DFT (PBE) predicts that the (010) surface of AgBiS (Pnma) (8.8 Å film) has an avg. NN distance r_NN of 2.496 angstrom, a height difference between the highest and lowest nuclei in the film of 7.110 angstrom and a closest atom–atom distance of 2.446 angstrom.

DFT (PBEsol) gives the (110) face of MnCoAl2 (P4/mmm) (5.9 Å film) an avg. NN distance r_NN of 2.438 angstrom, a height difference between the highest and lowest nuclei in the film of 4.165 angstrom and a closest atom–atom distance of 2.382 angstrom.

DFT (PBE) gives the (10-10) face of HfTi2N3 (P-3m1) (8.0 Å film) an avg. NN distance r_NN of 2.033 angstrom, a height difference between the highest and lowest nuclei in the film of 6.823 angstrom and a closest atom–atom distance of 1.954 angstrom.

PBE+D3(BJ) gives a nanosheet of BiSb3Te6 (Cm) (2 layers) an avg. NN distance r_NN of 2.901 angstrom, a distance between the outermost atomic planes of 9.771 angstrom and an average interlayer distance d of 6.132 angstrom.

DFT (PBE) gives the (010) face of W2MoSi6 (Fmmm) (7.9 Å film) an avg. NN distance r_NN of 2.549 angstrom, a height difference between the highest and lowest nuclei in the film of 6.360 angstrom and a closest atom–atom distance of 2.534 angstrom.

DFT (PBE) gives the (100) surface of Y2ScInN4 (I4/mmm) (9.5 Å film) an avg. NN distance r_NN of 2.272 angstrom, a height difference between the highest and lowest nuclei in the film of 7.206 angstrom and a closest atom–atom distance of 2.158 angstrom.

DFT (PBEsol) predicts that the (100) face of Ga4AlBi5 (Imm2) (6.7 Å film) has an avg. NN distance r_NN of 2.739 angstrom, a height difference between the highest and lowest nuclei in the film of 5.044 angstrom and a closest atom–atom distance of 2.733 angstrom.

DFT-LDA gives the (010) face of AuCuSn2 (Pnnm) (10.8 Å film) an avg. NN distance r_NN of 2.620 angstrom, a height difference between the highest and lowest nuclei in the film of 9.269 angstrom and a closest atom–atom distance of 2.577 angstrom.

PBE+D3(BJ) gives a nanosheet of TaAsBr (R3m) (2 layers) an avg. NN distance r_NN of 2.606 angstrom, a distance between the outermost atomic planes of 9.765 angstrom and an average interlayer distance d of 6.319 angstrom.

DFT (PBE) gives the (100) face of Si2CGe (Pmn21) (5.0 Å film) an avg. NN distance r_NN of 2.002 angstrom, a height difference between the highest and lowest nuclei in the film of 4.556 angstrom and a closest atom–atom distance of 1.813 angstrom.

r2SCAN meta-GGA predicts that the (110) face of chalcopyrite ZnSnSb2 (8.9 Å film) has an avg. NN distance r_NN of 2.681 angstrom, a height difference between the highest and lowest nuclei in the film of 7.294 angstrom and a closest atom–atom distance of 2.611 angstrom.

DFT (PBEsol) gives the (11-20) surface of B4N3P (P3m1) (6.7 Å film) an avg. NN distance r_NN of 1.558 angstrom, a height difference between the highest and lowest nuclei in the film of 6.687 angstrom and a closest atom–atom distance of 1.414 angstrom.